First-principles data

Al5Ru6P in C2/m, Zn dopant on an Al site (site 2 of 3), 1 in every 10 substituted by r²SCAN -> lattice constant a 7.272 Å, lattice constant b 12.56 Å, lattice constant c 4.183 Å, mean distance from the doped site to its 14 nearest neighbours 2.752 Å, change in volume per atom 0.184 %
NiZnYGe2 in I-4m2, La dopant on an Y site, 1 in every 5 substituted by r²SCAN -> lattice constant a 4.054 Å, lattice constant c 10.38 Å, mean distance from the doped site to its 16 nearest neighbours 3.223 Å, change in volume per atom 1.768 %
CoFe2Ge in P4/mmm by GGA-PBEsol -> lattice constant a 3.479 Å, lattice constant c 3.737 Å
Al6CuNi3Pt2 in Amm2, Fe dopant on a Pt site (next to 8 Al, 1 Cu, 1 Ni and 4 Pt), 1 in every 4 substituted by GGA-PBEsol -> lattice constant a 2.937 Å, lattice constant b 5.884 Å, lattice constant c 17.41 Å, mean distance from the doped site to its 14 nearest neighbours 2.718 Å, change in volume per atom -1.983 %
Al6Ru in Cmcm, Co dopant on a Ru site, 1 in every 4 substituted by r²SCAN -> lattice constant a 7.419 Å, lattice constant b 6.499 Å, lattice constant c 8.887 Å, mean distance from the doped site to its 10 nearest neighbours 2.533 Å, change in volume per atom -1.384 %
GaIn7Se7S in Pm by r2SCAN+D3(BJ) -> lattice constant a 6.879 Å, lattice constant b 3.966 Å, lattice constant c 16.73 Å
Pb4Ni3La4 in R3 by r²SCAN -> lattice constant a 9.852 Å, lattice constant c 10.41 Å
paramelaconite (Cu4O3), N dopant on an O site (site 1 of 2), doped with 16.7% nitrogen by r²SCAN -> lattice constant a 5.791 Å, lattice constant c 9.800 Å, mean distance from the doped site to its 4 nearest neighbours 1.873 Å, change in volume per atom -0.892 %
Hf2SnSe6 in C2/m by HSE06+D3 -> lattice constant a 14.25 Å, lattice constant b 3.756 Å, lattice constant c 9.214 Å, density 6.693 g/cm³, mean distance to the nearest neighbour 2.643 Å, β of the conventional cell 107.2 °
ZnY2SiN4 in Pm by GGA-PBEsol -> lattice constant a 5.140 Å, lattice constant b 3.384 Å, lattice constant c 6.837 Å, density 4.574 g/cm³, mean distance to the nearest neighbour 1.925 Å, mean distance from Si to its 5 nearest neighbours 2.067 Å
Fe5Al8 in I-43m, Zn substituting for Fe (13-fold site), 1 in 10 by r²SCAN -> lattice constant a 8.813 Å, mean distance from the doped site to its 13 nearest neighbours 2.756 Å, change in volume per atom 1.290 %
Mo2SSe2Te in Cm, As dopant on a Te site (site 2 of 2), 1 in every 4 substituted by r2SCAN+D3(BJ) -> lattice constant a 26.51 Å, lattice constant b 3.320 Å, lattice constant c 5.749 Å, mean distance from the doped site to its 3 nearest neighbours 2.529 Å, change in volume per atom -2.803 %